We ran r2SCAN meta-GGA on tetragonal Sc5Mg2Ni2Cu intermetallic in P4/mbm and found that its colour CIELAB (L*) is 77, its colour CIELAB (a*) is 2, its colour CIELAB (b*) is -1 and its colour CIELAB (C*) is 2.
When monoclinic Pa6P2Te3S in C2/m is calculated with r2SCAN+rVV10, the colour CIELAB (L*) is 65, the colour CIELAB (a*) is 8, the colour CIELAB (b*) is -2 and the colour CIELAB (C*) is 8.
We ran r2SCAN meta-GGA on monoclinic Pd4AuIn intermetallic in C2/m and found that its colour CIELAB (L*) is 80, its colour CIELAB (a*) is 2, its colour CIELAB (b*) is 5 and its colour CIELAB (C*) is 5.
When Zr2PdPt in Amm2 is calculated with r2SCAN meta-GGA, the colour CIELAB (L*) is 77, the colour CIELAB (a*) is 1, the colour CIELAB (b*) is 6 and the colour CIELAB (C*) is 6.
We ran r2SCAN meta-GGA on hexagonal SrPt intermetallic in P6_3/mmc and found that its colour CIELAB (L*) is 60, its colour CIELAB (a*) is 8, its colour CIELAB (b*) is -9 and its colour CIELAB (C*) is 12.
We ran r2SCAN meta-GGA on tetragonal Sr2Ag4Ga3Sn intermetallic in P-4m2 and found that its colour CIELAB (L*) is 86, its colour CIELAB (a*) is -1, its colour CIELAB (b*) is 8 and its colour CIELAB (C*) is 8.
When tetragonal CuAu2Zn intermetallic in P4/mmm is calculated with r2SCAN meta-GGA, the colour CIELAB (L*) is 85, the colour CIELAB (a*) is 10, the colour CIELAB (b*) is 12 and the colour CIELAB (C*) is 16.
When orthorhombic titanium tin nitride Ti4Sn2N in Pbam is calculated with r2SCAN meta-GGA, the colour CIELAB (L*) is 76, the colour CIELAB (a*) is 0.00, the colour CIELAB (b*) is 4 and the colour CIELAB (C*) is 4.
We ran r2SCAN meta-GGA on trigonal Y2CuAl3 intermetallic in P3m1 and found that its colour CIELAB (L*) is 76, its colour CIELAB (a*) is 5, its colour CIELAB (b*) is 10 and its colour CIELAB (C*) is 11.
We ran r2SCAN meta-GGA on Zr4NiPd in P4/mcc and found that its colour CIELAB (L*) is 82, its colour CIELAB (a*) is 2, its colour CIELAB (b*) is 6 and its colour CIELAB (C*) is 7.
When monoclinic SrAu4In5 intermetallic in C2/m is calculated with r2SCAN meta-GGA, the colour CIELAB (L*) is 86, the colour CIELAB (a*) is -2, the colour CIELAB (b*) is 3 and the colour CIELAB (C*) is 4.
When Ba10Sb4O3 in I4/mmm is calculated with r2SCAN+rVV10, the colour CIELAB (L*) is 60, the colour CIELAB (a*) is -4, the colour CIELAB (b*) is -5 and the colour CIELAB (C*) is 6.
When SrRu2C2 in Fddd is calculated with r2SCAN meta-GGA, the colour CIELAB (L*) is 74, the colour CIELAB (a*) is 0.00, the colour CIELAB (b*) is 0.00 and the colour CIELAB (C*) is 0.00.
We ran r2SCAN meta-GGA on L21 ThAu2In and found that its colour CIELAB (L*) is 76, its colour CIELAB (a*) is 12, its colour CIELAB (b*) is 13 and its colour CIELAB (C*) is 18.
We ran r2SCAN meta-GGA on orthorhombic scandium rhodium boride ScRh2B3 in Cmcm and found that its colour CIELAB (L*) is 76, its colour CIELAB (a*) is 0.00, its colour CIELAB (b*) is 4 and its colour CIELAB (C*) is 4.
We ran r2SCAN meta-GGA on cubic SrFeGa3 intermetallic in Pm-3m and found that its colour CIELAB (L*) is 77, its colour CIELAB (a*) is 4, its colour CIELAB (b*) is -5 and its colour CIELAB (C*) is 6.